Calculated properties

Q: What does PBEsol give for Au4Pb2As3Sb (space group Cm)?
A: The density is 10.04 g/cm³, the mean distance to the nearest neighbour is 2.527 Å, the lattice constant a is 11.94 Å, the lattice constant b is 3.542 Å, the lattice constant c is 12.11 Å and the β of the conventional cell is 91.18 °.

Q: What does PBE give for BaPbHfSnO6 (space group I-4)?
A: The density is 8.556 g/cm³, the mean distance to the nearest neighbour is 2.221 Å, the lattice constant a is 5.855 Å, the lattice constant c is 8.352 Å, the mean distance from Hf to its 6 nearest neighbours is 2.088 Å and the mean distance from Sn to its 6 nearest neighbours is 2.089 Å.

Q: What does r²SCAN give for Hf6Al2CN (space group C2/m)?
A: The density is 11.33 g/cm³, the mean distance to the nearest neighbour is 2.374 Å, the lattice constant a is 11.38 Å, the lattice constant b is 3.324 Å, the lattice constant c is 8.915 Å and the β of the conventional cell is 90.17 °.

Q: What does PBEsol give for PtRuPd2Ni2Si3 (space group Amm2)?
A: The density is 10.18 g/cm³, the mean distance to the nearest neighbour is 2.341 Å, the lattice constant a is 3.586 Å, the lattice constant b is 10.11 Å, the lattice constant c is 6.395 Å and the mean distance from Pd to its 11 nearest neighbours is 2.700 Å.

Task: estimate the PBEsol result for Sn3S2Se (space group Fmmm).
Answer: density 5.628 g/cm³, mean distance to the nearest neighbour 2.857 Å and mean distance from Sn to its 6 nearest neighbours 2.907 Å

Q: What does r²SCAN give for Th2SiGeO8 (space group I-4m2)?
A: The density is 6.875 g/cm³, the mean distance to the nearest neighbour is 1.809 Å, the lattice constant a is 7.210 Å, the lattice constant c is 6.437 Å, the mean distance from Ge to its 4 nearest neighbours is 1.749 Å and the mean distance from Si to its 4 nearest neighbours is 1.644 Å.

Task: estimate the LDA result for In3Al4GaAs8 (space group Amm2).
Answer: density 4.843 g/cm³, mean distance to the nearest neighbour 2.470 Å, lattice constant a 4.086 Å, lattice constant b 16.34 Å, lattice constant c 11.52 Å and mean distance from Ga to its 4 nearest neighbours 2.458 Å

Q: What does PBE give for AlIn2GaO6 (space group R3)?
A: The density is 6.353 g/cm³, the mean distance to the nearest neighbour is 1.976 Å, the lattice constant a is 5.265 Å, the lattice constant c is 13.80 Å, the mean distance from In to its 6 nearest neighbours is 2.209 Å and the mean distance from Al to its 6 nearest neighbours is 1.964 Å.